formula	case	functional	remark	nuclear quadrupole coupling constant C_Q of ⁶⁷Zn [MHz]
low-density amorphous InGaZnO4 (4.75 g/cm³)	Zn atom (bonded to 4 O at 1.97 to 2.02 Å), defect-free, quenched sample 5	HSE06 on r2SCAN geometries	such values missed their lab check; a learned potential made the glass	29.7